Calculated properties

Formula	Case	Theory	Remark	Result
p(2×2) asymmetric-dimer structure of clean Si(100)	reaction SiCl4 → SiCl3* + Cl*, in-plane cell area 1.18 nm²	HSE06-D3(BJ)//r²SCAN+rVV10	r2SCAN+rVV10 missed its lab check on barriers; a lower path may exist; the path was followed in a higher electronic state	activation barrier from the adsorbed state 0.34 eV; TS energy relative to separated reactants -0.28 eV
amorphous SiO2 with 4.1 OH per nm²	etch step (*O)3SiF + SF4(g) → (*O)2SiF2 + *OSF3 (SF4 breaking the Si-O back bond), at the Si that starts bonded to F at 1.58, O at 1.60, O at 1.61 and O at 1.63 Å, whose 1.60 Å bond breaks, 1.45 nm² cell	HSE06-D3(BJ)//r²SCAN+rVV10 with a CCSD(T) cluster correction	r2SCAN+rVV10 missed its lab check on barriers; one patch of a glass that a learned potential made; one site of one small amorphous model; the reference surface relaxed to a lower form; the surface is metastable, as it has a lower form	activation energy from the adsorbed state 1.05 eV; barrier height relative to the separated reactants 0.54 eV; backward barrier 0.26 eV; overall reaction barrier, taken as the greatest climb from any state to one after it 1.05 eV